{"formula": "Ca₃YIn₁₂", "sg": "P4/mmm", "case": "neutral indium vacancy (V(In)) (site 2 of 5), simulation box of 32 atoms", "xc": "DFT (PBEsol)", "mean density of states in a window of roughly ±0.4 eV centred on E_F [states/eV per atom]": 0.477}
{"formula": "Ca₃LaY₃Te₈", "sg": "R3̄m", "case": "neutral tellurium on the calcium site (Te(Ca)), simulation box of 30 atoms", "xc": "HSE06 hybrid DFT", "remark": "doubtful: the cell, or its vacuum, may be too small for this result", "mean density of states in a window of roughly ±0.4 eV centred on E_F [states/eV per atom]": 0.214}
{"formula": "MoP", "sg": "Pnma", "xc": "optPBE-vdW", "mean density of states in a window of roughly ±0.4 eV centred on E_F [states/eV per atom]": 0.621}
{"formula": "TaRu₃", "sg": "P6₃/mmc", "case": "neutral ruthenium vacancy (V(Ru)), simulation box of 24 atoms", "xc": "TM", "mean density of states in a window of roughly ±0.4 eV centred on E_F [states/eV per atom]": 1.101}
{"formula": "MnPdCu₄", "sg": "F4̄3m", "xc": "r2SCAN meta-GGA", "mean density of states in a window of roughly ±0.4 eV centred on E_F [states/eV per atom]": 0.406, "spin polarisation of the electronic states near the Fermi level [%]": -14.29, "maximum spin magnetic moment on a single atom [Bohr magnetons]": 4.342}
{"formula": "Au₄Al₃", "sg": "Fmmm", "xc": "mBEEF", "mean density of states in a window of roughly ±0.4 eV centred on E_F [states/eV per atom]": 0.180}
{"formula": "Ge₃Si₁₁C₂", "sg": "P1", "case": "neutral silicon vacancy (V(Si)) (site 9 of 11), simulation box of 32 atoms", "xc": "r2SCAN meta-GGA", "mean density of states in a window of roughly ±0.4 eV centred on E_F [states/eV per atom]": 0.142}
{"formula": "NbV2Ga2", "sg": "P4/mbm", "case": "Fe substituting for V, 1 in 12", "xc": "DFT (PBEsol)", "mean density of states in a window of roughly ±0.4 eV centred on E_F [states/eV per atom]": 0.689, "spin polarisation of the electronic states near the Fermi level [%]": 2.95, "total magnetic moment per cell [Bohr magnetons]": 1.954, "maximum spin magnetic moment on a single atom [Bohr magnetons]": 1.818}
{"formula": "MgLaSn", "sg": "P4/nmm", "case": "neutral carbon interstitial (Cᵢ), simulation box of 24 atoms", "xc": "r2SCAN meta-GGA", "mean density of states in a window of roughly ±0.4 eV centred on E_F [states/eV per atom]": 0.556}
{"formula": "ZrSc₁₅Pt₈Zn₄", "sg": "R3m", "xc": "BEEF-vdW", "mean density of states in a window of roughly ±0.4 eV centred on E_F [states/eV per atom]": 0.806}
{"formula": "Hf2Zr2Ti3N7", "sg": "R3m", "case": "Pb substituting for Ti (site 3 of 3), 16.7% Pb", "xc": "SG4", "mean density of states in a window of roughly ±0.4 eV centred on E_F [states/eV per atom]": 0.314}
{"formula": "La₂Pd₄Pt₂Ga", "sg": "C2/m", "xc": "DFT (PBEsol)", "mean density of states in a window of roughly ±0.4 eV centred on E_F [states/eV per atom]": 0.360, "energy of mixing ΔE_mix (reference states: La₂Pt₆Ga and La₂Pd₆Ga, both in space group C2/m) [meV atom⁻¹]": -12.89}
{"formula": "Zr4S5SeTe2", "sg": "Pm", "case": "Br substituting for S (site 5 of 5), 1 in 15", "xc": "optB88-vdW", "mean density of states in a window of roughly ±0.4 eV centred on E_F [states/eV per atom]": 0.299}
{"formula": "ScCuZnAl", "sg": "F4̄3m", "case": "neutral scandium on the zinc site (Sc(Zn)), simulation box of 32 atoms", "xc": "r2SCAN meta-GGA", "mean density of states in a window of roughly ±0.4 eV centred on E_F [states/eV per atom]": 0.374}
{"formula": "Hf₂Ni₁₂Si₇", "sg": "P3̄", "case": "gallium at the silicon position (Ga(Si)) (6-fold site), 1 out of 14", "xc": "HSE06 hybrid DFT", "remark": "doubtful: the average over energy may be far from the value at the Fermi level itself, and can even change the other way", "mean density of states in a window of roughly ±0.4 eV centred on E_F [states/eV per atom]": 0.321}
{"formula": "TiAl₅", "sg": "Cmmm", "xc": "r2SCAN meta-GGA", "mean density of states in a window of roughly ±0.4 eV centred on E_F [states/eV per atom]": 0.565}
{"formula": "Ti₂RhGa₃", "sg": "P6₃/mmc", "case": "silicon at the gallium position (Si(Ga)) (11-fold site), 1 out of 18", "xc": "DFT (PBEsol)", "mean density of states in a window of roughly ±0.4 eV centred on E_F [states/eV per atom]": 0.561}
{"formula": "NbMo₃Se₈", "sg": "P6̄m2", "case": "phosphorus at the selenium position (P(Se)) (site 2 of 4), 1 out of 24", "xc": "TPSS", "mean density of states in a window of roughly ±0.4 eV centred on E_F [states/eV per atom]": 0.323}
{"formula": "Pt3Pd4Au", "sg": "C2/m", "case": "neutral Au-on-Pt antisite (next to 8 Pd and 4 Pt), 32-atom cell", "xc": "r2SCAN meta-GGA", "mean density of states in a window of roughly ±0.4 eV centred on E_F [states/eV per atom]": 1.409}
{"formula": "TiAl₂", "sg": "Cmmm", "case": "silver at the titanium position (Ag(Ti)), 12.5% Ag doping", "xc": "HSE06 hybrid DFT", "mean density of states in a window of roughly ±0.4 eV centred on E_F [states/eV per atom]": 0.322}
{"formula": "Y4CNS2", "sg": "P-3m1", "case": "neutral S-on-C antisite, 32-atom cell", "xc": "DFT (PBEsol)", "mean density of states in a window of roughly ±0.4 eV centred on E_F [states/eV per atom]": 0.293}
{"formula": "Sc5ZrP6", "sg": "C2/m", "case": "neutral P vacancy (site 2 of 2), 36-atom cell", "xc": "DFT-LDA", "mean density of states in a window of roughly ±0.4 eV centred on E_F [states/eV per atom]": 0.305}
{"formula": "Ba₃Zn₁₁", "sg": "Immm", "xc": "DFT (PBEsol)", "mean density of states in a window of roughly ±0.4 eV centred on E_F [states/eV per atom]": 0.485, "Voigt–Reuss–Hill shear modulus [GPa]": 17.91, "E_VRH [GPa]": 47.56, "highest zone-center phonon frequency of the computed cell [1/cm]": 165.4, "Poisson's ratio from the Hill-averaged bulk and shear moduli": 0.328, "longitudinal sound speed in the polycrystalline material [km/s]": 3.292}
{"formula": "FeAl₆", "sg": "Cmcm", "case": "cadmium at the aluminum position (Cd(Al)) (site 1 of 3), 1 out of 24", "xc": "r2SCAN-L", "mean density of states in a window of roughly ±0.4 eV centred on E_F [states/eV per atom]": 0.327}
{"formula": "YbHg", "sg": "Pm3̄m", "xc": "r2SCAN meta-GGA", "remark": "doubtful: the average over energy may be far from the value at the Fermi level itself, and can even change the other way", "mean density of states in a window of roughly ±0.4 eV centred on E_F [states/eV per atom]": 4.947}
{"formula": "GaB2As2Sb", "sg": "Cm", "case": "neutral F interstitial, 30-atom cell", "xc": "DFT (PBEsol)", "mean density of states in a window of roughly ±0.4 eV centred on E_F [states/eV per atom]": 0.142}
{"formula": "Y₆GaBi₂", "sg": "P31m", "case": "lutetium at the yttrium position (Lu(Y)) (11-fold site), 1 out of 18", "xc": "DFT (PBEsol)", "mean density of states in a window of roughly ±0.4 eV centred on E_F [states/eV per atom]": 1.371}
{"formula": "TiFeH", "sg": "Pmma", "xc": "AM05", "mean density of states in a window of roughly ±0.4 eV centred on E_F [states/eV per atom]": 0.639}
{"formula": "SrCa₂Cu₂", "sg": "Cc", "case": "neutral calcium vacancy (V(Ca)) (3-fold site), simulation box of 30 atoms", "xc": "r2SCAN meta-GGA", "mean density of states in a window of roughly ±0.4 eV centred on E_F [states/eV per atom]": 0.626}
{"formula": "TiPt₈", "sg": "I4/mmm", "case": "germanium at the platinum position (Ge(Pt)) (next to 11 Pt and 1 Ti), 4.17% Ge doping", "xc": "r2SCAN+SOC", "mean density of states in a window of roughly ±0.4 eV centred on E_F [states/eV per atom]": 0.711}
{"formula": "Li₄Fe₃CoO₈", "sg": "C2/m", "xc": "DFT (PBEsol)", "mean density of states in a window of roughly ±0.4 eV centred on E_F [states/eV per atom]": 0.392, "spin polarisation of the electronic states near the Fermi level [%]": -55.68, "maximum spin magnetic moment on a single atom [Bohr magnetons]": 3.451}
{"formula": "Ca₆VO₈", "sg": "Fm3̄m", "xc": "r2SCAN meta-GGA", "remark": "doubtful: the average over energy may be far from the value at the Fermi level itself, and can even change the other way", "mean density of states in a window of roughly ±0.4 eV centred on E_F [states/eV per atom]": 0.270}